DFT results

Within TM, a Nb-on-Fe substitution (next to 4 Al and 4 Fe) in D03 Fe<sub>3</sub>Al (1 of 24 replaced) is found to have an electronic density of states near the Fermi level (within about 0.4 eV) of 0.936 states/eV per atom, an electron spin polarization in an energy window around E<sub>F</sub> of -31.24 %, a M<sub>tot</sub> per cell of 44.97 μB and a maximum atom-resolved spin moment of 2.325 μB. Ti2NbAl5 (I4/mmm) was studied in AM05, where its electronic density of states near the Fermi level (within about 0.4 eV) equals 0.618 states/eV per atom. A neutral native Ta interstitial in tetragonal YTaGe (#139) (supercell size: 30 atoms) was studied in HSE12, where its electronic density of states near the Fermi level (within about 0.4 eV) equals 0.477 states/eV per atom. Within PBEsol, Zr<sub>2</sub>PbC MAX phase is found to have an electronic density of states near the Fermi level (within about 0.4 eV) of 0.423 states/eV per atom. tetragonal Ti<sub>4</sub>Pd<sub>5</sub>Zn (#123) was studied in optPBE-vdW, where its electronic density of states near the Fermi level (within about 0.4 eV) equals 1.041 states/eV per atom. A Fe-on-Hf substitution (6-fold site) in tetragonal Hf<sub>3</sub>Si<sub>2</sub> (#127) (1 of 18 replaced) was studied in HSE06, where its electronic density of states near the Fermi level (within about 0.4 eV) equals 0.448 states/eV per atom, its electron spin polarization in an energy window around E<sub>F</sub> equals -1.10 %, its M<sub>tot</sub> per cell equals 2.266 μB and its maximum atom-resolved spin moment equals 3.308 μB. orthorhombic Ca<sub>3</sub>FeN<sub>3</sub> (#63) was studied in PBEsol, where its electronic density of states near the Fermi level (within about 0.4 eV) equals 0.459 states/eV per atom, its electron spin polarization in an energy window around E<sub>F</sub> equals 0.04 %, its Hill shear modulus equals 48.21 GPa, its isotropic Young's modulus in the Voigt–Reuss–Hill (VRH) scheme equals 122.3 GPa, its maximum atom-resolved spin moment equals 1.472 μB and its Poisson's ratio ν<sub>H</sub> in the Hill approximation equals 0.268. tetragonal NiPdCu<sub>4</sub>Zn<sub>6</sub> (#139) was studied in PBEsol, where its electronic density of states near the Fermi level (within about 0.4 eV) equals 0.327 states/eV per atom and its highest zone-center phonon frequency of the computed cell equals 235.7 cm^-1. trigonal Hf<sub>2</sub>N (#164) was studied in r²SCAN+SOC, where its electronic density of states near the Fermi level (within about 0.4 eV) equals 0.600 states/eV per atom. Within r2SCAN, a neutral Cu-on-Pd antisite (site 2 of 5) in Pd12CuSn3 (P4/mmm) (32-atom cell) is found to have an electronic density of states near the Fermi level (within about 0.4 eV) of 0.600 states/eV per atom. A neutral missing Ag atom in monoclinic NiAgS<sub>4</sub> (#13) (supercell size: 24 atoms) was studied in HISS, where its electronic density of states near the Fermi level (within about 0.4 eV) equals 0.421 states/eV per atom. Within GFN1-xTB (tight binding), triclinic ordered Ge<sub>2.5</sub>Si<sub>1.5</sub>C<sub>3</sub> (#1) is found to have an electronic density of states near the Fermi level (within about 0.4 eV) of 0.069 states/eV per atom. Within r2SCAN, orthorhombic Ta<sub>4</sub>Ga<sub>2</sub>N (#55) is found to have an electronic density of states near the Fermi level (within about 0.4 eV) of 0.360 states/eV per atom. An Ag-on-In substitution (6-fold site) in trigonal Sr<sub>2</sub>In (#157) (1 of 9 replaced) was studied in OFR2, where its electronic density of states near the Fermi level (within about 0.4 eV) equals 0.932 states/eV per atom. Within AM05, Mn21Au2C6 (R3m) (far pair) is found to have an electronic density of states near the Fermi level (within about 0.4 eV) of 1.178 states/eV per atom, an electron spin polarization in an energy window around E<sub>F</sub> of 0.78 %, a M<sub>tot</sub> per cell of 1.019 μB and a maximum atom-resolved spin moment of 0.840 μB. Within PBEsol, tetragonal MgTiCu<sub>4</sub>In<sub>2</sub> (#123) is found to have an electronic density of states near the Fermi level (within about 0.4 eV) of 0.354 states/eV per atom. A neutral missing Zn atom (site 4 of 4) in monoclinic LaAg<sub>4</sub>Zn<sub>8</sub> (#12) (supercell size: 26 atoms) was studied in r2SCAN, where its electronic density of states near the Fermi level (within about 0.4 eV) equals 0.393 states/eV per atom. Within PBEsol, cubic Mo<sub>6</sub>IrPt (#200) is found to have an electronic density of states near the Fermi level (within about 0.4 eV) of 1.064 states/eV per atom. Within BEEF-vdW, a neutral Ti-on-Fe antisite defect in cubic Ti<sub>2</sub>FeIr (#225) (supercell size: 32 atoms) is found to have an electronic density of states near the Fermi level (within about 0.4 eV) of 0.761 states/eV per atom, an electron spin polarization in an energy window around E<sub>F</sub> of 23.85 %, a M<sub>tot</sub> per cell of 4.754 μB and a maximum atom-resolved spin moment of 1.270 μB. Within r2SCAN, a neutral missing Si atom (site 3 of 11) in monoclinic Ge<sub>4</sub>Si<sub>11</sub>C (#8) (supercell size: 32 atoms) is found to have an electronic density of states near the Fermi level (within about 0.4 eV) of 0.144 states/eV per atom. Within HSE03, a Ga-on-In substitution (site 1 of 2) in trigonal InBP<sub>2</sub> (#156) (1 of 8 replaced) is found to have an electronic density of states near the Fermi level (within about 0.4 eV) of 0.062 states/eV per atom. monoclinic W<sub>9</sub>NiSi<sub>6</sub> (#5) was studied in optPBE-vdW, where its electronic density of states near the Fermi level (within about 0.4 eV) equals 0.492 states/eV per atom. Within HSE06, tetragonal ZrAgZn<sub>2</sub> (#123) is found to have an electronic density of states near the Fermi level (within about 0.4 eV) of 0.456 states/eV per atom. A neutral As-on-Zr antisite in Zr2CuAs4 (P-4m2) (28-atom cell) was studied in MS-PBEl, where its electronic density of states near the Fermi level (within about 0.4 eV) equals 0.265 states/eV per atom.